Compound, Symmetry, lab value, Method, Result
U2Ta, No. 191, -, DFT (r2SCAN), volume per atom 19 Å3/atom
Ta, No. 166, "Ta (Im-3m): band gap 0 eV (a metal, no gap)", r²SCAN-L, theoretical electronic band gap 0.0 eV